H interstitial in the interfacial region of amorphous SiO2 on the (-201) surface of β-Ga2O3 (host a-SiO2, depth from interface 2: 1.5 Å, bonded neighbors: 1 O at q = +1, 1 Ga at q = -1) was studied in HSE (remark: one site in one model; one charge is only metastable; the H stays a proton, with its electrons on the stack's own atoms; this method missed its lab check), where its ε(+1/0) above the β-Ga2O3 valence band maximum equals 4.57 eV, its transition level below conduction band of β-Ga2O3 (+1/0) equals -0.38 eV, its (+1/0) charge transition level above the a-SiO2 VBM equals 4.97 eV and its trap depth below the conduction band of amorphous SiO2, +1/0 transition equals 2.50 eV. an O vacancy with 2 N in place of 2 O beside it near the interface of amorphous Al2O3 on β-Ga2O3(-201) (1.1 Å from interface 1 on the amorphous Al2O3 side) was studied in HISS (remark: one site in one model; a metastable level in HSE06; the glass itself may hold the carrier; involves a charge at which two N have bonded as N2 or its anion; the defect moves or rebonds away from this site; includes a wider rearrangement of the stack; the same calculation in HSE06 missed its lab check), where its ε(+3/+2) above the β-Ga2O3 valence band maximum equals 0.93 eV.